{"compound": "Pd5 Se2", "space_group": "C2/c, monoclinic", "method": "r2SCAN", "Pd 4d PDOS per atom integrated over occupied states": 9.3, "centroid of the occupied Pd 4d PDOS (E_F = 0) [eV]": -2.56, "Se 4p PDOS per atom integrated over occupied states": 4.2, "centroid of the occupied Se 4p PDOS (E_F = 0) [eV]": -5.15}
{"compound": "Al1 Cu1 Mn1 Ni1", "space_group": "F-43m, cubic", "method": "r2SCAN", "Al 3p PDOS per atom integrated over occupied states": 2.9, "centroid of the occupied Al 3p PDOS (E_F = 0) [eV]": -3.79}
{"compound": "Ca2Pd3As2", "space_group": "C2/m", "method": "r2SCAN", "Pd 4d PDOS per atom integrated over occupied states": 9.4, "centroid of the occupied Pd 4d PDOS (E_F = 0) [eV]": -3.10, "As 4s PDOS per atom integrated over occupied states": 1.7, "centroid of the occupied As 4s PDOS (E_F = 0) [eV]": -11.50, "As 4p PDOS per atom integrated over occupied states": 4.0, "centroid of the occupied As 4p PDOS (E_F = 0) [eV]": -3.62}
{"compound": "Nb1 Pd5", "space_group": "Cmmm, orthorhombic", "method": "r2SCAN", "Nb 4d PDOS per atom integrated over occupied states": 3.9, "centroid of the occupied Nb 4d PDOS (E_F = 0) [eV]": -3.44, "Pd 4d PDOS per atom integrated over occupied states": 9.2, "centroid of the occupied Pd 4d PDOS (E_F = 0) [eV]": -3.18}
{"compound": "Co13 La6 Sn1", "space_group": "I4/mcm, tetragonal", "method": "r2SCAN", "La 5d PDOS per atom integrated over occupied states": 2.4, "centroid of the occupied La 5d PDOS (E_F = 0) [eV]": -1.70, "La 4f PDOS per atom integrated over occupied states": 0.2, "centroid of the occupied La 4f PDOS (E_F = 0) [eV]": -1.27, "Co 3d PDOS per atom integrated over occupied states": 7.7, "centroid of the occupied Co 3d PDOS (E_F = 0) [eV]": -2.67}
{"compound": "Ga5 Mo1 Ru6", "space_group": "Immm, orthorhombic", "method": "r2SCAN", "Ga 4p PDOS per atom integrated over occupied states": 2.1, "centroid of the occupied Ga 4p PDOS (E_F = 0) [eV]": -4.01}
{"compound": "Ac1 Br2 Na1 O1", "space_group": "P4/nmm, tetragonal", "method": "r²SCAN+rVV10", "Ac 6d PDOS per atom integrated over occupied states": 1.2, "band center ε_6d − E_VBM of occupied Ac states [eV]": -1.87, "Ac 5f PDOS per atom integrated over occupied states": 0.4, "band center ε_5f − E_VBM of occupied Ac states [eV]": -1.26, "O 2p PDOS per atom integrated over occupied states": 4.6, "band center ε_2p − E_VBM of occupied O states [eV]": -1.15}
{"compound": "Cu1 Gd2 Ni2", "space_group": "Immm, orthorhombic", "method": "r2SCAN", "Gd 5d PDOS per atom integrated over occupied states": 2.3, "centroid of the occupied Gd 5d PDOS (E_F = 0) [eV]": -2.32, "Gd 4f PDOS per atom integrated over occupied states": 7.0, "centroid of the occupied Gd 4f PDOS (E_F = 0) [eV]": -5.20, "Ni 3d PDOS per atom integrated over occupied states": 8.9, "centroid of the occupied Ni 3d PDOS (E_F = 0) [eV]": -1.91}
{"compound": "In5Sb", "space_group": "P-62m", "method": "r2SCAN", "Sb 5p PDOS per atom integrated over occupied states": 3.1, "centroid of the occupied Sb 5p PDOS (E_F = 0) [eV]": -2.92}
{"compound": "K4UTa3O12", "space_group": "Im-3m", "method": "r²SCAN+U", "K 3p PDOS per atom integrated over occupied states": 6.0, "band center ε_3p − E_VBM of occupied K states [eV]": -12.25, "U 6d PDOS per atom integrated over occupied states": 1.6, "band center ε_6d − E_VBM of occupied U states [eV]": -4.21, "U 5f PDOS per atom integrated over occupied states": 2.6, "band center ε_5f − E_VBM of occupied U states [eV]": -1.76}
{"compound": "antimony pentafluoride", "space_group": "C2/c, monoclinic", "method": "r²SCAN+rVV10", "Sb 5s PDOS per atom integrated over occupied states": 0.6, "band center ε_5s − E_VBM of occupied Sb states [eV]": -7.17, "Sb 5p PDOS per atom integrated over occupied states": 0.8, "band center ε_5p − E_VBM of occupied Sb states [eV]": -3.82, "F 2p PDOS per atom integrated over occupied states": 5.5, "band center ε_2p − E_VBM of occupied F states [eV]": -1.74}
{"compound": "La4AuAl3", "space_group": "P4/mmm", "method": "r2SCAN", "Al 3p PDOS per atom integrated over occupied states": 1.9, "centroid of the occupied Al 3p PDOS (E_F = 0) [eV]": -1.39}